Simulation summary

Formula & Functional & Remark & Result \\
\hline
lone Ru adatom on an Mg-doped Ru(0001) surface (1/4 of top-layer sites substituted) & DFT (PBEsol) & the added element's arrangement is assumed & distance to the nearest Ru atom (at its lowest site) 2.36 Å; height above the clean surface's outermost atom (at its lowest site) 1.00 Å; Bader charge (at its lowest site) -0.36 e; magnitude of its Hirshfeld spin moment (at its lowest site) 0.00 μB \\
a single Mo adatom on one layer of pseudomorphic Ru on Mo(110) & r2SCAN+rVV10 & the added element's arrangement is assumed & distance to the nearest Ru atom (at the easiest hop's saddle) 2.37 Å; height above the clean surface's outermost atom (at the easiest hop's saddle) 1.14 Å; Bader charge (at the easiest hop's saddle) 0.47 e; magnitude of its Hirshfeld spin moment (at the easiest hop's saddle) 0.00 μB \\
a single Ru adatom on two layers of pseudomorphic Ru on Pt(111) & r2SCAN+rVV10 & the added element's arrangement is assumed & distance to the nearest Ru atom (at its lowest site) 2.37 Å; height above the clean surface's outermost atom (at its lowest site) 1.57 Å; Bader charge (at its lowest site) -0.09 e; magnitude of its Hirshfeld spin moment (at its lowest site) 0.30 μB; energy in the hcp hollow less that in the fcc hollow -0.440 eV \\
a single Ir adatom on Ir(111) with Ru in a quarter of its top layer & r2SCAN+rVV10 & the added element's arrangement is assumed & distance to the nearest Ru atom (at its lowest site) 2.38 Å; height above the clean surface's outermost atom (at its lowest site) 1.78 Å; Bader charge (at its lowest site) -0.13 e; magnitude of its Hirshfeld spin moment (at its lowest site) 0.81 μB \\
isolated Ru adatom on 2 ML of pseudomorphic Ru on Rh(111) & DFT (PBEsol) & the added element's arrangement is assumed & distance to the nearest Ru atom (at its lowest site) 2.37 Å; height above the clean surface's outermost atom (at its lowest site) 1.72 Å; Bader charge (at its lowest site) -0.06 e; magnitude of its Hirshfeld spin moment (at its lowest site) 0.00 μB; energy in the hcp hollow less that in the fcc hollow -0.516 eV \\
a single Cu adatom on one layer of pseudomorphic Ru on Cu(111) & DFT (PBEsol) & the added element's arrangement is assumed & distance to the nearest Ru atom (at the easiest hop's saddle) 2.49 Å; height above the clean surface's outermost atom (at the easiest hop's saddle) 1.97 Å; Bader charge (at the easiest hop's saddle) 0.14 e; magnitude of its Hirshfeld spin moment (at the easiest hop's saddle) 0.00 μB \\
single adatom of Cu on W(110) with one quarter of its top-layer sites taken by Ru & r2SCAN+rVV10 & the added element's arrangement is assumed & distance to the nearest Ru atom (at its lowest site) 2.46 Å; height above the clean surface's outermost atom (at its lowest site) 1.77 Å; Bader charge (at its lowest site) -0.17 e; magnitude of its Hirshfeld spin moment (at its lowest site) 0.00 μB \\
isolated Ru adatom on the bare RuAl(110) surface & rev-vdW-DF2 & functionals disagree on its spin & distance to the nearest Ru atom (at the easiest hop's saddle) 2.28 Å; height above the clean surface's outermost atom (at the easiest hop's saddle) 1.71 Å; Bader charge (at the easiest hop's saddle) -0.70 e; magnitude of its Hirshfeld spin moment (at the easiest hop's saddle) 0.00 μB \\